Task: estimate the optB88-vdW result for Ga3RuCaLi [R3m] (remark: doubtful: it includes the strain energy of another functional's geometry).
Answer: ΔE_mix vs. R-3m Ca2RuGa3 and R-3m Li2RuGa3 -1.145 meV atom⁻¹